Computed values

## Na4GaVN4 [P21212]
HSE results
calculated band gap: 2.85 eV

## AgAlSnSe4 [I-4]
r²SCAN results
calculated band gap: 1.50 eV
measured: AgAlSnSe4 (tetragonal): band gap = 1.85 eV

## Ag₇ZnMnGa₇O₈S₈ [P1]
HSE results
calculated band gap: 1.78 eV

## GdSb₁₇As₆TeS₃₅ [P1]
HSE results
calculated band gap: 1.70 eV

## InMo₃O₆ [P2₁/m]
r2SCAN+rVV10 results
calculated band gap: 0.00 eV

## CaCeSc₄Nb₆O₂₄ [P-1]
HSE results
calculated band gap: 3.60 eV

## Cs₈Na₂In₂OS₇ [P1]
HSE results
calculated band gap: 3.57 eV

## La₂O₂(O₂) [C2/m]
HSE results
calculated band gap: 5.28 eV

## Zn29PtTe24S6 [C2]
HSEsol results
calculated band gap: 1.03 eV

## ZnAl2SiN4 [Pc]
HSE results
calculated band gap: 5.08 eV

## CaAlGeN₃ [Cc]
r²SCAN results
calculated band gap: 3.13 eV

## BaBeTe₂ [I-42d]
HSE06+D3 results
calculated band gap: 1.25 eV

## KLiBaGeO₄ [I-4]
HSE results
calculated band gap: 5.77 eV

## MgNiIn4Al4F30 [P-1]
r2SCAN+rVV10 results
calculated band gap: 0.67 eV

## La₂YbAlBr₃ [P4/mmm]
HSE results
calculated band gap: 0.00 eV

## Ba11Ir4O24 [I41/a]
HSE results
calculated band gap: 0.94 eV

## CaO (quicklime) [P6₃/mmc]
HSE results
calculated band gap: 5.43 eV
measured: CaO (NaCl type, Fm-3m): band gap = 7.0 eV (approximate value)

## LiNb₁₂C₉O₆ [P-31m]
r²SCAN results
calculated band gap: 0.00 eV

## CaMgAlPN₄ [Pc]
HSE results
calculated band gap: 4.36 eV

## AgMg₈Cd₇Te₁₆ [Pm]
r²SCAN results
calculated band gap: 0.00 eV

## GdAs₃₁Te₁₆Se₃₂ [Cm]
r2SCAN+rVV10 results
calculated band gap: 0.73 eV

## Ca15Eu(O2)16 [I4/mmm]
HSE results
calculated band gap: 2.03 eV

## BaSrCaH₄Cl₂ [P4/nmm]
HSE results
calculated band gap: 2.58 eV

## Ag₂HgSnTe₂S₂ [C2]
HSE06 with spin-orbit coupling results
calculated band gap: 0.55 eV

## α-Ga₄GeO₈
HSE results
calculated band gap: 4.25 eV

## CaYScHfO₆ [Pc]
HSE results
calculated band gap: 6.35 eV

## MgGa₂O₄ (magnesium gallate) [Imma]
HSE results
calculated band gap: 4.60 eV

## AsTeSe₂ [P1]
r2SCAN+rVV10 results
calculated band gap: 0.79 eV

## Cu3Zr4N4S4 [R-3m]
HSE results
calculated band gap: 0.00 eV

## KNd₂CuS₄ [Cmcm]
r²SCAN results
remark: 4f levels left out
calculated band gap: 1.07 eV

## Sc₂CrO₆ [I-42m]
r²SCAN results
calculated band gap: 2.31 eV

## Lu₃GeV₈O₂₄ [P1]
HSE results
calculated band gap: 2.32 eV